When stannite-type Cu₂ZnSiTe₄ is calculated with PET-OMAD-S (machine-learned potential), the enthalpy of formation is -0.1 eV atom⁻¹.
We ran MACE-MPA-0 (machine-learned potential) on ScAgO₃ [P6₃cm] and found that its enthalpy of formation is -1.8 eV atom⁻¹.
When Ni₃Au₃Sn₂ [Pm] is calculated with LAK (remark: doubtful: it includes the strain energy of another functional's geometry), the enthalpy of formation is 0.1 eV atom⁻¹.
We ran PET-MAD-S 1.6 (machine-learned potential) on Sr₂ZnH₆ [I4/mmm] and found that its enthalpy of formation is -0.4 eV atom⁻¹.